Calculated properties

Compound; Symmetry; System; Theory; Theoretical VBM–CBM gap [eV]
GaAl2PAs2; P3m1; P = 4.5 GPa; HSE06@PBE; 1.87